First-principles data

formula  case  theory  remark  result
a-InGaZnO (In:Ga:Zn = 2:1:2)  O atom (of those within 4 Å) whose 1s level changes most at an O vacancy holding one H (charge -1; with two electrons trapped on metals)  r2SCAN  such values missed their lab check; a learned potential made the glass; most sites may ionize in a larger cell; some sites aren't minima in HSE06; some sites include a lasting rearrangement of the glass; most sites are probably less stable than at charge +1  average absolute ¹⁷O quadrupole coupling constant C_Q for 25 sites 3.49 MHz; smallest absolute ¹⁷O quadrupole coupling constant C_Q among 25 sites 1.47 MHz; upper end of the range of ¹⁷O C_Q magnitudes across 25 sites 6.30 MHz; variability (1 SD) in the magnitude of the ¹⁷O QCC (C_Q) across 25 sites 1.18 MHz; mean abs(C_Q) of ¹⁷O bonded to 3 In and 1 Zn (3 sites) 2.07 MHz; mean magnitude of the nuclear quadrupole coupling constant C_Q of ¹⁷O over the 3 sites bonded to 1 In, 1 Ga and 1 Zn 4.49 MHz
a-InGaZnO (In:Ga:Zn = 2:1:3)  O atom (of those within 4 Å) whose 1s level changes most at interstitial H (charge -1)  r2SCAN  such values missed their lab check; a learned potential made the glass; some sites aren't minima in HSE06; some sites include a lasting rearrangement of the glass; most sites probably have a lower form  mean abs(C_Q) of ¹⁷O bonded to 2 In and 1 Zn (3 sites) 3.78 MHz; mean magnitude of the nuclear quadrupole coupling constant C_Q of ¹⁷O over the 3 sites bonded to 1 In, 1 Ga and 1 Zn 4.58 MHz; mean magnitude of the nuclear quadrupole coupling constant C_Q of ¹⁷O over the 3 sites bonded to 1 In, 1 Ga and 2 Zn 3.26 MHz; mean abs(C_Q) of ¹⁷O bonded to 1 In and 3 Zn (3 sites) 1.63 MHz